DFT results

compound & space group & functional & magnetization M [μB per atom] \\
\hline
IOF$_{3}$ & P2$_{1}$2$_{1}$2$_{1}$, #19 & r2SCAN+rVV10 & 0.0 \\
Ba$_{2}$Mn$_{2}$CuP$_{3}$ & P6$_{3}$/mmc, #194 & DFT-r2SCAN & 0.0 \\